r2SCAN+U gives MgMnSiO4 olivine an avg. on-site spring constant k of Mg of 173 N/m, an avg. on-site spring constant k of Mn of 138 N/m, an avg. on-site spring constant k of Si of 736 N/m and an avg. on-site spring constant k of O of 281 N/m.

r²SCAN gives AgMg2F5 in Cmcm an avg. on-site spring constant k of Ag of 68 N/m, an avg. on-site spring constant k of Mg of 189 N/m and an avg. on-site spring constant k of F of 112 N/m.

r²SCAN gives NbFeAs in Pnma an avg. on-site spring constant k of Nb of 150 N/m, an avg. on-site spring constant k of Fe of 126 N/m and an avg. on-site spring constant k of As of 210 N/m.

r²SCAN gives Ag6PdF12 in R-3 an avg. on-site spring constant k of Ag of 104 N/m, an avg. on-site spring constant k of Pd of 639 N/m and an avg. on-site spring constant k of F of 77 N/m.

r2SCAN+U predicts that rhombohedral CoZrF6 has an avg. on-site spring constant k of Co of 207 N/m, an avg. on-site spring constant k of Zr of 470 N/m and an avg. on-site spring constant k of F of 123 N/m.

r²SCAN predicts that ZrO2 in Pnma has an avg. on-site spring constant k of Zr of 368 N/m and an avg. on-site spring constant k of O of 219 N/m.

r2SCAN+U predicts that Y5Mo2O12 in Pmn21 has an avg. on-site spring constant k of Y of 223 N/m, an avg. on-site spring constant k of Mo of 486 N/m and an avg. on-site spring constant k of O of 193 N/m.

r2SCAN+rVV10 predicts that RbSb2 in C2/m has an avg. on-site spring constant k of Rb of 22 N/m and an avg. on-site spring constant k of Sb of 99 N/m.